Computed values

With r²SCAN, we obtain for a (100) slab of Be₂Si₂As₃P (space group C2, No. 5) (half a layer of As termination above BeSi, from the bulk band edges) an electron affinity of 4.4 eV.